When SnHf₃O₈ (#38) is calculated with LDA, the longest distance from Sn to its first shell of neighbours is 2.053 Å. When Ba3SrMo4O16 (P1) (+0.75% biaxial strain in the (010) plane) is calculated with r²SCAN (remark: doubtful), the hole mass (harmonic mean over directions) is 3.271 m_e.